Calculations on aqueous [AlF3(H2O)3] (octahedral, singlet) with ωB97M-V/SMD//B3LYP-D4 with no outer waters yield a smallest WBI between Al and a bonded F atom of 0.47, a largest WBI among the Al–F bonds of 0.49, a minimum Al–water Wiberg bond order of 0.29 and a largest Al–O(water) Wiberg bond index of 0.32.